compound  theory  result
tetragonal BaTiO3(100)/hexagonal ZnS(10-10) [4H polytype]  r²SCAN+rVV10 with HSE06 band edges  valence offset (film less substrate) 0.415 eV; conduction offset (film less substrate) 0.257 eV
rhombohedral MoS2(0001) with a rhombohedral Al2O3(0001) overlayer  r²SCAN+rVV10  work of separation 0.433 J/m²; shortest distance across 2.78 Å; interface dipole 0.664 eV